alpha-PbF2 by DFT (r2SCAN) → r2SCAN phonon-mode CTE compensation ratio −α_neg/α_pos at room temperature 0.0 %